* Ruddlesden–Popper TiPrNaO4(1 0 0) surface, TiPrNaO4 termination above TiPrNaO4: r2SCAN outward relaxation of surface Na atoms relative to the slab center -0.28 Å, outward relaxation of surface Pr atoms relative to the slab center -0.23 Å, outward relaxation of surface Ti atoms relative to the slab center -0.05 Å
* trilead tetraoxide(0 1 0) surface (Pbam, No. 55), Pb (out of PbO) termination above O (out of PbO) and O: r2SCAN outward relaxation of surface Pb atoms relative to the slab center -0.29 Å
* TbAg2Si2 (I4/mmm), (112) surface, ending in Si over TbAg2: r2SCAN outward relaxation of surface Si atoms relative to the slab center 0.06 Å
* marcasite-type ruthenium diantimonide(0 0 1) surface, RuSb2 termination above RuSb2: r2SCAN outward relaxation of surface Ru atoms relative to the slab center -0.15 Å, outward relaxation of surface Sb atoms relative to the slab center -0.03 Å
* ErBi2O4Br (P4/mmm), (001) surface, ending in half a plane of Br over Bi: r2SCAN outward relaxation of surface Br atoms relative to the slab center -0.27 Å
* GeAs2O7 (P-1), (010) surface, ending in half a plane of Ge over O: r2SCAN outward relaxation of surface Ge atoms relative to the slab center -1.39 Å
* CsOH·3H2O (P21/c), (10-1) surface, ending in H over CsH: r2SCAN+rVV10 outward relaxation of surface H atoms relative to the slab center -0.98 Å
* BaNiO2 (Cmcm), (010) surface, ending in Ba over 2 O: r2SCAN+U outward relaxation of surface Ba atoms relative to the slab center -0.14 Å
* CaAl4O7 (C2/c), (100) surface, ending in half a plane of CaO over AlO2: r2SCAN outward relaxation of surface Ca atoms relative to the slab center -0.64 Å, outward relaxation of surface O atoms relative to the slab center -0.30 Å
* RhAu2Zn3 (P4/mmm), (101) surface, ending in Zn over Au: r2SCAN outward relaxation of surface Zn atoms relative to the slab center -0.56 Å
* Ti4Sr4O11(1 0 0) surface (Amm2, No. 38), a half layer of Sr2O termination above O: r2SCAN outward relaxation of surface Sr atoms relative to the slab center -0.23 Å, outward relaxation of surface O atoms relative to the slab center 0.05 Å
* Y3MgZn4 (R-3m), (10-11) surface, ending in half a plane of Mg over Zn: r2SCAN outward relaxation of surface Mg atoms relative to the slab center -0.32 Å